Calculated properties

Within DFT (PBEsol), monoclinic Pb4RbCs3I12 (#6) is found to have a volume of 43.3 Å³ per atom. Within DFT (PBEsol), orthorhombic CoFe2 (#65) is found to have a net magnetic moment of 2.27 μB per atom. Within MACE-MPA-0 (machine-learned potential), Sc3Ni2Zn (P4/mmm) is found to have a volume of 16.8 Å³ per atom. tetragonal Al2PdZr2 (#127) was studied in PET-OMat-S (machine-learned potential), where its formation energy equals -0.63 eV per atom.